First-principles data

r2SCAN meta-GGA predicts that interstitial Rh in 4H-SiC [P63mc] (4H polytype, charge +3) (remark: such values missed their lab check) has a carbon 1s initial-state chemical shift in binding energy, referenced to the perfect lattice and averaged over the 3 atoms in the lower-valued of 2 distinct sets lying 2.2 Å from the centre of the defect of 2.19 eV and an initial-state ΔE<sub>B</sub>(C 1s) w.r.t. perfect crystal (avg. of 3 atoms at r = 2.2 Å from defect center, higher-valued of 2 site types at this r) of 2.43 eV.